{"compound": "Zr2Co3Ga", "space_group": "P63/mmc", "system": "compare: mixture", "method": "RPBE against the same mixture relaxed again", "energy in RPBE above the mixture of its competing phases [meV per atom]": -21}